DFT results

formula & functional & remark & result \\
\hline
In$_2$O$_3$(110) on ZnTiO$_3$(10$\bar{1}$4) & r2SCAN+rVV10 & - & work of separation 1.56 J/m²; shortest distance across 1.86 Å; interface dipole -0.94 eV \\
Au(110) on YScO$_3$(001) & r2SCAN+rVV10 & - & shortest distance across 2.17 Å; interface dipole 0.38 eV \\
tetragonal ZrO$_2$(001) on WSi$_2$(001) & r2SCAN+rVV10 & carriers leaked into the film; an idealized interface; this method failed its lab check & inverse interface capacitance with frozen ions -1.9 m²/F; added equivalent oxide thickness with frozen ions -0.7 Å \\
PtIn$_2$(111) on GaP(111)B & r2SCAN+rVV10 & - & shortest distance across 2.63 Å; interface dipole -0.32 eV \\
ThTe(110) on cubic C(111) & r2SCAN+rVV10 & - & shortest distance across 2.29 Å \\
InGaSb$_2$(100) [zincblende (110)]/rhombohedral LaAlO$_3$(10$\bar{1}$4) heterostructure & r2SCAN+rVV10 with HSE06 band edges & - & valence offset (film less substrate) 3.77 eV; conduction offset (film less substrate) -1.36 eV \\
orthorhombic perovskite-structured LaScO$_3$(001) with a RuAl(110) overlayer & r2SCAN+rVV10 & - & spacing 2.19 Å \\
Al(111) on AlN(10−10) (wurtzite structure) & r2SCAN+rVV10 & - & spacing 2.23 Å \\